HISS+SOC run on AgAl2CuPtRhTi2 [I-4] (remark: doubtful: it includes the strain energy of another functional's geometry) finished: formation energy referenced to the P-4m2 phases of Ti2RhPtCu2Al2 and Ti2RhPtAg2Al2 = 0.788 meV/atom